transition-state theory on optB88-vdW//r2SCAN+rVV10 run on clean TiN(100), reaction EtOH → C2H5O* + H* (by C-H scission, with the H going to the surface's N; EtOH = ethanol), 1.16 nm² supercell, gas pressure 10 Pa (remark: r2SCAN+rVV10 missed its lab check on sticking probabilities; with estimated vibrations) finished: base-10 logarithm of the unimolecular rate constant from the adsorbed state in s⁻¹ at 250 °C = 1.4
HSE06-D3//r2SCAN+rVV10 run on hydroxylated monoclinic ZrO₂(-111) (4.5 bridging OH per nm²) with adsorbed WF₆, molecularly adsorbed at 0.75 per nm² (remark: not checked against measurements; a bond of the surface opens) finished: binding energy to the surface (negative if bound) = -2.88 eV
DD-RSH-CAM run on alpha-Ga₂O₃, C at the O position (remark: a further charge may be stable) finished: maximum stable charge state = 4 e, lowest stable charge state q = -2 e
r2SCAN ΔSCF on r2SCAN+rVV10 geometries run on α-cristobalite SiO₂(101) with 4.9 Q³ silanols/nm², C atom (in C7H9Ru; bonded to 3 H and C) of the adsorbed product of the step O-H* + Ru(EtCp)(dmpd) → O-Ru(EtCp)* + Hdmpd (dmpd = 2,4-dimethylpentadienyl), adsorbate coverage of 0.61 per nm² (remark: not checked against measurements; the product may have lower forms) finished: core-level C 1s binding-energy shift (relative to C bonded to 3 H and C in gaseous Ru(EtCp)(dmpd), 1.52 Å from its heavy neighbour) = -0.08 eV, initial-state part of the C 1s shift (relative to C bonded to 3 H and C in gaseous Ru(EtCp)(dmpd), 1.52 Å from its heavy neighbour) = 0.46 eV, final-state (screening) part of the C 1s shift (relative to C bonded to 3 H and C in gaseous Ru(EtCp)(dmpd), 1.52 Å from its heavy neighbour) = -0.54 eV
HSE06//r2SCAN+rVV10 run on HCl/AlN(10-10) (6.5 molecules nm⁻² adsorbed on the clean surface), A = 0.93 nm² per surface cell finished: surface-modification-induced change in vacuum level relative to the electrostatic potential at the slab center = 2.36 eV
LAK on r2SCAN geometries run on amorphous InGaZnO₄ quenched at 3 K/ps, O atom (bonded to 1 In and 2 Ga; 3.04 Å from the defect) at an O vacancy holding one H (charge +1; as H on metal; the missing O was bonded to 1 In, 1 Ga and 1 Zn; nearest metals In at 1.7 Å, Ga at 2.1 Å, Zn at 2.2 Å, Zn at 2.8 Å and Ga at 3.0 Å) (remark: such values missed their lab check; a learned potential made the glass) finished: ¹⁷O quadrupolar coupling constant C_Q = 4.31 MHz
ωB97M-V//r2SCAN+rVV10 run on HfCl₄ adsorbate on hydroxylated hexagonal wurtzite ZnO(10-10) with surface densities of 3.0 nm⁻² terminal OH, 3.0 nm⁻² bridging OH and 3.0 nm⁻² H₂O, molecularly adsorbed at 0.75 per nm² (remark: not checked against measurements; a bond of the surface opens) finished: binding energy to the surface (negative if bound) = -2.52 eV
a collision-limit estimate on ωB97M(2)//PBE0-D3(BJ) run on gas-phase reaction SiF3Br → SiF3 + Br (remark: not checked against measurements) finished: maximum possible log10 k∞ at 200 °C, k∞ in s⁻¹ = -28.7, maximum possible log10 k∞ at 300 °C, k∞ in s⁻¹ = -20.8, maximum possible log10 k∞ at 400 °C, k∞ in s⁻¹ = -15.2
TASK on r2SCAN geometries run on Tl-doped SiGe (F-43m, 6.25% of Ge sites substituted, 1.5×10²¹ cm⁻³), ordered alloy, periodically repeated neutral dopants, lattice constants fixed at the undoped r2SCAN values, no SOC (remark: not checked against measurements) finished: Fermi energy below the valence band edge for jellium doping of the pure host to the same hole density = 0.499 eV
LC-ωPBE-D3(BJ)/SMD//B3LYP-D4 with no outer waters run on aqueous conversion of [Fe(OH)(H2O)5]⁺ (octahedral, quintet) to [Fe(OH)(H2O)4]⁺ (trigonal bipyramidal, quintet), reaction balanced with liquid water (remark: not checked against measurements) finished: ΔG°(25 °C) = -2.3 kJ/mol
r2SCAN on HSE06 geometries run on monoclinic HfO2 [P21/c], Si on Hf's site next to a vacancy of O, charge -1, spin 1/2, on the O site with 3 Hf at a mean 2.08 Å, about C1 symmetry, nucleus: Si with 2 O at 1.70 to 1.74 Å and 1 Hf at 2.75 Å, part of the defect and with the most spin (remark: the isotropic part lacks core polarization) finished: ²⁹Si Fermi contact term = -828 MHz, A_dip(²⁹Si) (A∥ = A_iso + 2A_dip) = -63.6 MHz
LDA run on wurtzite ZnO with Mg on 66.7% of the cation sites, (0001) film at -2% biaxial strain, one quasi-random Mg32Zn16O48 cell, single domain (remark: the same calculation in r2SCAN+rVV10 missed its lab check) finished: piezoelectric strain coefficient d33,f of a clamped thin film, normal to the film plane = 6.02 pm/V